Compound; Space group; Case; Theory; Remark; Result
hydrogenated amorphous silicon (a-Si:H) containing 10% hydrogen (H12Si108 supercell); -; one Ne atom; transition-state theory on r2SCAN+rVV10; "not checked against measurements; a learned potential made the glass; uncertain by an order of magnitude or more; a real film may be far more permeable; in some cells the top is approximate, as no saddle converged"; "log10 of the permeability in mol/(m s Pa) (dilute gas, 25 °C, median over 5 cells) -49.9; log10 of the permeability in mol/(m s Pa) (dilute gas, 200 °C, median over 5 cells) -36.7; log10 of the permeability in mol/(m s Pa) (dilute gas, 400 °C, median over 5 cells) -30.0"
α-alumina; R-3c, rhombohedral; point defect C_Al, charge +3, spin 1, about C1 symmetry, nucleus: Al with 6 O at 1.84 to 2.03 Å, 2.0 Å from the atom with the most spin; DD-PBE0 on HSE06 geometries; the isotropic part lacks core polarization; "isotropic ²⁷Al hyperfine coupling a -10.9 MHz; axial ²⁷Al hyperfine coupling b (A∥ = a + 2b) -0.47 MHz"
CF on H-terminated Si0.5Ge0.5(100)-(2×1), with one H per dimer atom; -; coverage 0.82 per nm², reacted: CHF (with H from the surface, on Ge and Si); RPBE-D3//r2SCAN+rVV10; "not checked against measurements; one random arrangement of the alloy"; reactive adsorption energy from the gas (negative if exothermic) -3.69 eV
wurtzite ZnO; P63mc; Ru on Zn's site, charge +1, spin 5/2, about C3v symmetry, nucleus: O with 3 Zn at 2.02 Å and 1 Ru at 2.05 Å, 2.05 Å from the atom with the most spin, mean of 4 alike; HSE06; -; "isotropic ¹⁷O hyperfine coupling a -16.2 MHz; axial ¹⁷O hyperfine coupling b (A∥ = a + 2b) -2.06 MHz; quadrupole coupling eQVzz/h of ¹⁷O -0.28 MHz; field-gradient asymmetry η 0.37; net spin on the atom (in its Voronoi cell) 0.271 electrons; net s spin on the atom (in its PAW sphere) 0.010 electrons"
ZB indium phosphide; -; point defect Li_i; r2SCAN+rVV10 with HSE06 band edges; a lower state may be missing; "highest stable charge 1 e; lowest stable charge 0.00 e"
an isolated pair of neutral Cr and As atoms; -; lowest electronic state found, relative to the separate atoms; scalar-relativistic Hartree-Fock; not checked against measurements; "interaction energy (2 Å apart) 1.632 eV; interaction energy (2.2 Å apart) 0.382 eV"
formation of cyclo[CH2CH2CHCHCH]* and H* from cyclo[CH2CH2CH2CHCH]* on the Si termination of IrSi(011) (lattice constants b < a < c); -; -; rev-vdW-DF2; not checked against measurements; reaction energy (each species adsorbed separately) -0.26 eV
splitting of surface-bound Ta(NH2)Cl5 into surface-bound TaCl5 and NH2 on the nitrogen-terminated (10-11) face of the epsilon phase of TaN; -; -; r2SCAN+rVV10//rev-vdW-DF2; this method puts whole depositions too far uphill; reaction energy (each species adsorbed separately) -2.64 eV
surface reaction RhCl(CO)2(ads) + BH2(ads) → Rh(CO)2(ads) + BH2Cl(ads) on Rh(111); -; -; optB88-vdW//rev-vdW-DF2; this method puts whole depositions too far uphill; reaction energy (each species adsorbed separately) 0.25 eV
anatase TiO2 co-doped with 1 Al and 1 Sb on Ti sites per 16 formula units; -; lowest arrangement found, stress-free, space group Pmm2, the ideal anatase cell's axes a ≤ b, single domain at 0 K and fixed strain; r2SCAN+rVV10 with PBEsol's Born charges and ε∞; this method missed its lab check; "mean static permittivity 38.2; static permittivity along a 44.8; static permittivity along b 47.0; static permittivity along c 22.9"
niobium nitride (NbN); Fm-3m, cubic; pure shear stress on the (110) plane in the [1-10] direction; r2SCAN; in r2SCAN the structure is unstable, or nearly so, even before it's strained; "distance between the Nb-N neighbours that the load stretches most (at 0% shear strain) 2.206 Å; distance between the Nb-N neighbours that the load stretches most (at 1.4% shear strain) 2.222 Å; distance between the Nb-N neighbours that the load stretches most (at 3.5% shear strain) 2.247 Å; distance between the Nb-N neighbours that the load stretches most (at 7% shear strain) 2.294 Å; distance between the Nb-N neighbours that the load stretches most (at 10.5% shear strain) 2.348 Å; distance between the Nb-N neighbours that the load stretches most (at 14% shear strain) 2.407 Å"
gamma-Ni31Si12; -; -; RPBE//rev-vdW-DF2; -; harmonic enthalpy of formation at 298 K -0.464 eV/atom
H interstitial in amorphous In2O3; -; sample #4, 180 atoms; HISS; "a learned potential made the glass; not checked against measurements"; "transition level below conduction band (+1/-1, between each charge's most stable site, counting only the hydride at -1) -0.76 eV; transition level below conduction band (+1/-1, between each charge's most stable site) -0.54 eV"
HF-covered GaN(10-10) (6.1 HF/nm², initially bare); -; simulation cell with a 0.99 nm² cross-section parallel to the surface; r2SCAN+rVV10; from a provisional projection; "mean ICOHP of the intact back bonds to N before the modification (surface Ga bonded to 1 F of the added atoms) -6.69 eV; mean ICOHP of the intact back bonds to N after the modification (surface Ga bonded to 1 F of the added atoms) -5.58 eV"
nickel monoaluminide (NiAl); Pm-3m, cubic; suspended (100)-oriented film, 0.72 nm in thickness,, conduction along [010] at 300 K, ordered array of 6.1 fluorine adatoms per nm² on the upper face of 5 atomic layers ending in aluminum on both sides; RPBE on rescaled r2SCAN geometries; "not checked against measurements; for the clean film: a slightly lower magnetic state may exist"; ratio to the clean film's ballistic conductance (along the same crystal direction) 0.640
amorphous In-Ga-Zn oxide (In:Ga:Zn = 3:1:1); -; "O atom (bonded to 1 In and 2 Ga; 1.79 Å from the defect) at interstitial H (charge +1; as a hydroxyl; nearest metals In at 2.6 Å, In at 2.7 Å, In at 2.8 Å, Ga at 2.8 Å and In at 3.0 Å)"; r2SCAN; "not checked against measurements; a learned potential made the glass; without the cell's charged background, about 0.2 eV higher per unit of positive charge; with the core hole its sign may differ"; "initial-state O 1s binding-energy shift (relative to its element's mean in the defect-free film) 0.64 eV; initial-state O 1s binding-energy shift (relative to the same atom without the defect) 0.45 eV"
aluminum antimonide (AlSb); F-43m, cubic; point defect Mg_i, best-case growth conditions for incorporation, μ_Mg = -0.5 eV with the elemental standard state as zero; r2SCAN+rVV10 with HSE06 band edges; "a lower state may be missing; not checked against measurements"; "formation energy with Fermi level at valence band top (charge +2) 0.10 eV; formation energy with Fermi level at valence band top (charge +1) 1.13 eV; formation energy with Fermi level in mid gap 1.85 eV"
monoclinic HfO2(010) sandwiched between TiN(001) electrodes with an excess of 3.7 O atoms/nm²; -; "added O atom (bonded to 2 Ti at 1.94 to 2.03 Å and 1 Hf at 1.99 Å; 1.7 Å into the monoclinic HfO2(010) from the electrode's outer plane) at interstitial O (1.7 Å into the monoclinic HfO2(010) from the electrode's outer plane) in a stack"; r2SCAN; "one small model of the interface; includes a wider rearrangement of the stack"; "Bader charge of O (ground state) -1.19 e; gain of electrons on the atom with a core hole (in the bands within about 1 eV of the Fermi level) 0.00"
gaseous InF2Cl; -; name: chlorodifluoroindium; ωB97X-D3(BJ); -; "harmonic wavenumber (mode 1 of 6 in ascending order) 100 cm-1; harmonic wavenumber (mode 2 of 6 in ascending order) 132 cm-1; harmonic wavenumber (mode 3 of 6 in ascending order) 134 cm-1; harmonic wavenumber (mode 4 of 6 in ascending order) 404 cm-1; harmonic wavenumber (mode 5 of 6 in ascending order) 621 cm-1; harmonic wavenumber (mode 6 of 6 in ascending order) 631 cm-1"
O_i in a-In-Ga-Zn-O (In:Ga:Zn = 4:1:1); -; at a site where it rests at charge 0 as a peroxide ion, with O bonded to In at 2.22 Å, In at 2.30 Å, In at 2.30 Å, and O bonded to In at 2.16 Å, In at 2.17 Å, Fermi level at the conduction band minimum, against ½O2; DD-PBE0; "a learned potential made the glass; not checked against measurements, and a related check on crystals missed; one site in one model; includes a lasting rearrangement of the glass"; "formation energy (charge 0) 0.59 eV; formation energy (charge -2) -1.21 eV"
amorphous form of InGaZnO4; -; "Ga atom (bonded to 5 O; 2.89 Å from the defect) at interstitial H (charge +1; as a hydroxyl; nearest metals Zn at 2.3 Å, Zn at 2.3 Å, Zn at 2.5 Å, In at 2.6 Å and Ga at 2.9 Å)"; LAK on r2SCAN geometries; "such values missed their lab check; a learned potential made the glass"; quadrupole coupling C_Q of ⁷¹Ga 17.9 MHz
SiH3Cl adsorbed on the Si-terminated C54 TiSi2(111) surface; -; -; rev-vdW-DF2; "a pose with a barely broken bond is lower; some starts fell apart, so it may be short-lived"; "zero-point energy change on adsorption 0.02 eV; net Bader charge on the adsorbate -0.04 e; work function change on adsorption (one adsorbate per 1.36 nm²) -0.10 eV; highest harmonic wavenumber of the adsorbate 2189 cm-1"
Cl* on Pd(111); -; 1.7 × 10¹⁴ Cl atoms/cm², lowest-energy position; rev-vdW-DF2; this method missed its lab check on pure metals; adsorption energy (Cl taken from gaseous HCl minus ½ H2, negative if exothermic) -1.01 eV
amorphous In-Ga-Zn oxide (In:Ga:Zn = 2:1:2); -; O atom (neighbours Ga at 1.90 Å (which has 4 O), Zn at 1.99 Å (4 O), In at 2.23 Å (6 O), In at 2.27 Å (5 O)), defect-free, quenched sample 4, rearranged to a lower form, 1 eV broadening, energy scale calibrated to ZnO's measured peak; r2SCAN with half a core hole; "such values missed their lab check; a learned potential made the glass"; "onset of the O K-edge absorption (where the cross-section reaches 0.25 Mb) 532.18 eV; centroid of the O K-edge absorption (over 528 to 548 eV) 538.68 eV; peak energy of the O K-edge absorption (1st of 2 peaks) 535.4 eV; peak energy of the O K-edge absorption (2nd of 2 peaks) 537.7 eV"